First-principles data

Calculations on monoclinic CuBaS3 [P2_1] with r²SCAN+rVV10 yield an electronic density of states at the Fermi level N(EF) of 0.52 per eV per atom.
With r²SCAN shifted to the HSE06 gap, we obtain for rhombohedral RuYF6 [R-3] a direct absorption onset at α = 1 μm⁻¹ of 2.81 eV, a computed blueshift of the absorption onset from the bandgap of 0.12 eV, a direct absorption onset at α = 10 μm⁻¹ of 7.15 eV, an α_dir(589 nm) of 0.00 per μm and an ideal solar conversion efficiency of a 0.5 micron thick PV cell without phonon-assisted absorption of 1.9 %.
With r²SCAN, we obtain for orthorhombic Ba3Li2Si2 [Pbcm] an effective electron mass in the c direction of 0.59 m₀, an electron effective mass me* along the a direction of 0.75 m₀ and an electron mass parallel to the b-axis of 1.3 m₀.
Calculations on trigonal Cr2PtTe6 [P-31m] with r²SCAN+rVV10 yield a N_5d(EF) of Pt in states/(eV·Pt atom) of 0.16, a N_3d(EF) of Cr in states/(eV·Cr atom) of 0.28, a N_5s(EF) of Te in states/(eV·Te atom) of 0.008 and a N_5p(EF) of Te in states/(eV·Te atom) of 0.52.
With r²SCAN+rVV10, we obtain for Rb2WSe4 [Pnma] an energy above hull (E_hull) of 0.0 meV atom⁻¹, an atomisation energy per atom of 3.96 eV/atom, a ρ_calc of 4.83 g cm⁻³ and a spin-orbit-corrected formation energy per atom of -0.975 eV/atom.
With r²SCAN, we obtain for tetragonal PtPd4Sc5 [P4/mmm] an ε1 at 633 nm of -5.3 and an imaginary part of the dielectric constant at a wavelength of 633 nm of 5.4.
With r²SCAN, we obtain for Cs4LiPu3O12 [Fmm2] a closest Pu–O contact distance of 1.83 Å, a closest Li–O contact distance of 1.94 Å and a closest Cs–O contact distance of 3.04 Å.
Calculations on orthorhombic PuO5N [Imm2] with r²SCAN+rVV10 yield an energy above hull (E_hull) of 0.0 meV atom⁻¹, an atomisation energy per atom of 4.93 eV/atom, a ρ_calc of 5.72 g cm⁻³ and a spin-orbit-corrected formation energy per atom of -1.689 eV/atom.
With r²SCAN, we obtain for cubic RhTlCs2F6 [Fm-3m] a density of states effective mass for electrons of 11 m₀, a CB effective density of states at 300 K of 8.9e+20 per cm³, an energy separation to the next conduction band of 0.00 eV, a valence-band density-of-states effective mass of 49 m₀, an effective density of states in the valence band at 300 K of 8.6e+21 per cm³ and an energy separation between the two highest valence bands of 0.00 eV.
With r²SCAN+SOC, we obtain for TaRuAs [F-43m] a spin-orbit-induced spin splitting in the valence band of 15 meV, a spin-splitting coefficient αVB of 0.29 eV Å, a conduction-electron spin splitting of 0.00 meV and a spin-splitting coefficient α for conduction electrons of 0.06 eV Å.
With r²SCAN+rVV10, we obtain for Rb2SrUSe4 [P2/m] an occupied Se 4p band centre relative to the VBM of -2.24 eV.
Calculations on rhombohedral Au2Pd [R-3m] with r²SCAN yield an electronic density of states at the Fermi level N(EF) of 0.42 per eV per atom.